Task: estimate the r²SCAN + T-matrix and Boltzmann transport result for sodium replacing carbon in 4H-silicon carbide (4H polytype, hexagonal (h) C site, charge +3, Na relaxed off the site, like an interstitial beside a vacancy, no free-carrier scattering, averaged over directions) (remark: this method missed its lab check on dopants that give free carriers; the defect's scattering is probably a little low; rough, as it's largely extrapolated to long waves).
Answer: κph (T = 300 K, n_def = 1 × 10²¹ cm⁻³) 48.1 W/mK